Ti4FeMgO10 in Amm2
functional: r2SCAN+U
degree of cancellation of the positive thermal expansivity contribution by negative-γ phonon modes at room temperature (Hubbard-corrected r2SCAN): 6 %
average linear thermal expansion coefficient at room temperature from r2SCAN+U in the full quasi-harmonic approximation: 6.3 ×10⁻⁶ K⁻¹

MgRh2TiO6 in Pc
functional: r2SCAN+U
degree of cancellation of the positive thermal expansivity contribution by negative-γ phonon modes at room temperature (Hubbard-corrected r2SCAN): 1 %
average linear thermal expansion coefficient at room temperature from r2SCAN+U in the full quasi-harmonic approximation: 6.0 ×10⁻⁶ K⁻¹